Computed values

compound  space group  system  theory  result  expt.
WRu3  Pm-3m  -  r²SCAN  elastic constant C44 236.7 GPa; Poisson's ratio (Hill average) 0.272; longitudinal speed of sound in a polycrystal 6.261 km/s; transverse speed of sound in a polycrystal 3.503 km/s; elastic Debye temperature 480.0 K  -
dicopper oxide  R-3m, #166  +2.4% strain along the [1-100] axis, no transverse cell relaxation  PBE+D3  calculated band gap 1.1 eV  unstrained Cu2O (Pn-3m): band gap 2.1 eV (298 K)
K2TlCrF6  Fm-3m, #225  -  PBE  volume 19 Å³ per atom  -
Ta3Nb2VN6  P3, #143  ε_biax = +1.2% in the (0001) plane  r²SCAN  volume 11 Å³ per atom  -